DFT results

InAl$_3$As$_3$Sb (No. 46) by PBE+D3(BJ) => effective mass of electrons 0.09 m0
Ag$_4$OS (No. 215) by PBE+U => effective mass of electrons 0.37 m0
GaAlBP3 (C2221), +4.5% shear strain between [010] and [001] by PW91 => effective mass of electrons 0.34 m0
K$_2$MgHfO$_4$ (No. 12), +2% uniaxial strain along [001] by WC => effective mass of electrons 0.78 m0
YSeH (No. 187) by mBJ+SOC => effective mass of electrons 0.30 m0
Sn2BiTaO6 (I4/m) by DFT-PBE => effective mass of electrons 0.36 m0
ScYAl$_2$O$_6$ (No. 164) by DFT-PBE => effective mass of electrons 0.42 m0
Cd$_2$ZnF$_6$ (No. 71) by rev-vdW-DF2 => effective mass of electrons 0.37 m0
In$_2$Si$_2$O$_7$ (indium pyrosilicate) (No. 12) by DFT (LDA) => effective mass of electrons 0.37 m0
Cd2Mg3Se3Te2 (R3m) by TPSS => effective mass of electrons 0.15 m0
Y$_2$O$_3$ (yttrium sesquioxide) (No. 114), +1.6% biaxial strain in the (110) plane by DFT-r2SCAN => effective mass of electrons 0.53 m0
ScTaO4 (P-4m2) by rev-vdW-DF2 (remark: doubtful) => effective mass of electrons 0.68 m0